- rhombohedral lithium copper rhodium sulfide Li2CuRh3S6 in R-3: PET-OMat-S (machine-learned potential) (remark: doubtful: the cell and its end members may not have kept one structure) mixing enthalpy with respect to P-3m1 LiRhS2 and P-3m1 CuRhS2 0.745 meV/atom